Calculated properties

According to PBEsol, random vacancies on the Ir sublattice of Ir1 Si1 (Pnma) (3.0 defects per 100 lattice sites, i.e. 6% of the Ir sublattice) has a typical Ir–Ir nearest-neighbor distance of 2.82 angstrom, a typical nearest-neighbor distance from Ir to Si of 2.39 angstrom and a typical Si–Si nearest-neighbor distance of 2.70 angstrom.
At the PBEsol level, amorphous Ir35Al65 (melt-quenched) (remark: a learned potential made the glass) shows a typical Ir–Ir nearest-neighbor distance of 2.93 angstrom, a typical distance from Ir to its nearest Al neighbor of 2.46 angstrom and a typical Al–Al nearest-neighbor distance of 2.68 angstrom.
At the PBEsol level, random vacancies on the Ir sublattice of Al1 Ir1 (Pm-3m) (11.8 defects per 100 lattice sites, i.e. 24% of the Ir sublattice) shows a typical Ir–Ir nearest-neighbor distance of 2.92 angstrom, a typical nearest-neighbor distance from Ir to Al of 2.53 angstrom and a typical Al–Al nearest-neighbor distance of 2.84 angstrom.